Formula; Symmetry; Functional; Shear elastic modulus [GPa]; Elastic modulus (E) [GPa]
Fe2Si2Th; I4/mmm; DFT-PBEsol; 93; 236
PaNb3O10; P6mm; r2SCAN+rVV10; 74; 193
K2PtCl6-type Cl6Rb2Ti; -; r2SCAN+rVV10; 10; 26
TiAl3B8; P6/mmm; DFT-r2SCAN; 138; 340
AgCoPd2; P-6m2; DFT-r2SCAN; 49; 133
CrSi2-type Ge2Ta; -; DFT-PBEsol; 116; 283
SeTi; R-3m; DFT-r2SCAN; 83; 199
Al2CoIrRu2Ti2; R3m; DFT-PBEsol; 134; 337
HfTa9Nb2C6; Cm; DFT-r2SCAN; 139; 354
Al18Ca3CrO48SiY9; P1; r2SCAN+U; 107; 267
Cu2HgSe4Si; I-42m; DFT-r2SCAN; 26; 68
HfN4Zr2; Fd-3m; DFT-r2SCAN; 98; 255